| compound | symmetry | method | colour CIELAB (L*) | colour CIELAB (a*) | colour CIELAB (b*) | colour CIELAB (C*) |
|---|---|---|---|---|---|---|
| Sr2Pd3Zn2 | C2/m | r²SCAN | 75 | 3 | 4 | 5 |
| orthorhombic Hf3V4P4 | Immm | r²SCAN | 78 | -1 | 4 | 4 |
| orthorhombic Nb3Rh2Ir3 | Pmmm | r²SCAN | 83 | -1 | 0.00 | 1 |
| orthorhombic ScW3B4 | Pmm2 | r²SCAN | 79 | 2 | 5 | 5 |